* copper(II) tantalate (CuTa2O6) [Imm2], (100) surface, 11.3 Å thick film: HSEsol ionization potential 8.04 eV
* Cu2GeSe2Te(010) slab [Imm2], 11.9 Å thick film: mBEEF ionization potential 4.73 eV
* Mg2TaN3(110) slab [C2/c], 9.9 Å thick film: vdW-DF-C09 ionization potential 4.24 eV
* cadmium silicon diphosphide (CdSiP2) [I-42d], (110) surface, 18.0 Å thick film: r2SCAN+D4 ionization potential 5.68 eV
* MgHgSe2(110) slab [I-42d], 4.2 Å thick film: TASK ionization potential 6.11 eV
* CuZn2P2O8(001) slab [P-1], 18.4 Å thick film: r2SCAN meta-GGA ionization potential 7.59 eV
* Cd2Zn3S2Te3 [R3m], (11-20) surface, 6.3 Å film: HSE06 hybrid DFT ionization potential 5.97 eV
* Cs3AgF4(100) slab [Immm], 10.1 Å thick film: HISS ionization potential 4.87 eV